Q: What does r2SCAN+rVV10 give for a single Ru adatom on Co(0001) with 0.25 ML Ti substituted into the top layer (remark: this method missed its lab check on metal adatoms; the added element's arrangement is assumed)?
A: The adatom binding energy relative to the free atom (negative = bound) is -5.625 eV.

Task: estimate the r2SCAN+rVV10 result for a single Cu adatom on W(110) with 0.25 ML In substituted into the top layer (remark: this method missed its lab check on metal adatoms; the added element's arrangement is assumed).
Answer: adatom binding energy relative to the free atom (negative = bound) -3.798 eV

Q: What does GGA-PBEsol give for one Cu adatom on the Mo(110) surface biaxially compressed by 1.5% (remark: the same calculation in r2SCAN+rVV10 missed its lab check on metal adatoms)?
A: The adatom binding energy relative to the free atom (negative = bound) is -3.730 eV.

Task: estimate the RPBE result for a homoepitaxial Os adatom on Os(0001) (remark: the same calculation in r2SCAN+rVV10 missed its lab check on metal adatoms).
Answer: adatom binding energy relative to the free atom (negative = bound) -6.115 eV

Task: estimate the rev-vdW-DF2 result for a single F adatom on bare NiSi(010), in the setting Pnma, whose b is the shortest axis (remark: not checked against measurements; probably depends on the cell's size; the thin slab distorts; the surface is metastable, as it has a lower form).
Answer: adatom binding energy relative to the free atom (negative = bound) -5.548 eV

Q: What does r2SCAN+rVV10 give for a single Pt atom adsorbed on monolayer WSe₂ (remark: this method missed its lab check on metal adatoms)?
A: The adatom binding energy relative to the free atom (negative = bound) is -2.673 eV.

Q: What does r2SCAN+rVV10 give for a single Ir adatom on Ir(111) with a 3:1 Ir:Mo mixed surface layer (remark: this method missed its lab check on metal adatoms; the added element's arrangement is assumed)?
A: The adatom binding energy relative to the free atom (negative = bound) is -6.097 eV.

Q: What does r2SCAN+rVV10 give for a single Ni atom adsorbed on clean GaN(101̄0) (remark: this method missed its lab check on metal adatoms; functionals disagree on its spin)?
A: The adatom binding energy relative to the free atom (negative = bound) is -2.781 eV.

Q: What does r2SCAN+rVV10 give for a single Cu adatom on a pseudomorphic Rh bilayer on Cu(111) (remark: this method missed its lab check on metal adatoms; the adatom is partly embedded, or the surface buckles under it; probably depends on the cell's size; the slab's magnetism may be an artefact; the added element's arrangement is assumed)?
A: The adatom binding energy relative to the free atom (negative = bound) is -4.451 eV.

Q: What does r2SCAN+rVV10 give for a single W adatom on one layer of pseudomorphic Al on Ru(0001) (remark: this method missed its lab check on metal adatoms; functionals disagree on its spin; the added element's arrangement is assumed)?
A: The adatom binding energy relative to the free atom (negative = bound) is -3.768 eV.

Q: What does GGA-PBEsol give for a single Rh adatom on a pseudomorphic Ir bilayer on Rh(111) (remark: the same calculation in r2SCAN+rVV10 missed its lab check on metal adatoms; the added element's arrangement is assumed)?
A: The adatom binding energy relative to the free atom (negative = bound) is -5.316 eV.

Task: estimate the r2SCAN+rVV10 result for a single P adatom on monolayer MoS2 (remark: not checked against measurements).
Answer: adatom binding energy relative to the free atom (negative = bound) -0.777 eV

Q: What does GGA-PBEsol give for a single W adatom on Ta(110) with 0.25 ML Sn substituted into the top layer (remark: the same calculation in r2SCAN+rVV10 missed its lab check on metal adatoms; the added element's arrangement is assumed)?
A: The adatom binding energy relative to the free atom (negative = bound) is -6.505 eV.

Q: What does r2SCAN+rVV10 give for a single Ag atom adsorbed on clean AlN(101̄0) (remark: this method missed its lab check on metal adatoms)?
A: The adatom binding energy relative to the free atom (negative = bound) is -1.681 eV.

Q: What does HSE06+D3(BJ)//r2SCAN+rVV10 give for a single Cu adatom on bare rutile TiO2(110) (remark: the same calculation in r2SCAN+rVV10 missed its lab check on metal adatoms; the program warned about an electronic state; may depend on the cell and k-mesh; depends on the slab's thickness)?
A: The adatom binding energy relative to the free atom (negative = bound) is -1.451 eV.

Task: estimate the GGA-PBEsol result for a single Zr adatom on graphene (remark: the same calculation in r2SCAN+rVV10 missed its lab check on metal adatoms).
Answer: adatom binding energy relative to the free atom (negative = bound) -2.494 eV

Q: What does RPBE give for a homoepitaxial Hf adatom on Hf(0001) (remark: the same calculation in r2SCAN+rVV10 missed its lab check on metal adatoms; the slab's magnetism may be an artefact)?
A: The adatom binding energy relative to the free atom (negative = bound) is -4.487 eV.

Task: estimate the RPBE result for a single Ag adatom on the bare Ti termination of TiN(111) (remark: the same calculation in r2SCAN+rVV10 missed its lab check on metal adatoms; the program warned about an electronic state; the slab's magnetism may be an artefact).
Answer: adatom binding energy relative to the free atom (negative = bound) -2.497 eV

Q: What does RPBE give for a single W adatom on Pd(111) (remark: the same calculation in r2SCAN+rVV10 missed its lab check on metal adatoms; the program warned about an electronic state; the slab's magnetism may be an artefact)?
A: The adatom binding energy relative to the free atom (negative = bound) is -4.876 eV.

Q: What does GGA-PBEsol give for a single Mg atom adsorbed on clean MgO(100) (remark: the same calculation in r2SCAN+rVV10 missed its lab check on metal adatoms)?
A: The adatom binding energy relative to the free atom (negative = bound) is -0.469 eV.

Q: What does r2SCAN+rVV10 give for a single Rh atom adsorbed on clean RuAl(110) (remark: this method missed its lab check on metal adatoms; the program warned about an electronic state; the slab's magnetism may be an artefact)?
A: The adatom binding energy relative to the free atom (negative = bound) is -4.951 eV.

Q: What does HSE06+D3(BJ)//r2SCAN+rVV10 give for an individual titanium atom on otherwise adsorbate-free silicon (100) with rows of buckled dimers forming a p(2×2) structure (remark: the same calculation in r2SCAN+rVV10 missed its lab check on metal adatoms; D3's coefficients switch near this geometry)?
A: The adatom binding energy relative to the free atom (negative = bound) is -4.525 eV.

Task: estimate the rev-vdW-DF2 result for an isolated Mn adatom on clean Ta-terminated θ-TaN(0001) (remark: the same calculation in r2SCAN+rVV10 missed its lab check on metal adatoms).
Answer: adatom binding energy relative to the free atom (negative = bound) -3.366 eV